When the recoil ejection of H from the surface of H/Si(111) at 1 ML on top Si sites, with an excess of 3.5 H per nm² (topmost H, bonded to 1 surface Si atom, initial velocity along the outward normal, 1.15 nm² supercell, T = 0 K) is calculated with HSE06 on r2SCAN geometries (remark: the same calculation in r2SCAN missed its lab check on differences between elements' cohesive energies), the frozen-atom removal energy (to take neutral H far away with every atom frozen) is 3.63 eV.